Computed values

## AuSbTe2 in Cmmm
DFT-LDA results
remark: doubtful
mean Fermi velocity: 8.932 10⁵ m/s

## NbAu2 in P6/mmm, no. 191, +3% biaxial strain in the (0001) plane, other dimensions held
WC results
remark: doubtful
mean Fermi velocity: 5.139 10⁵ m/s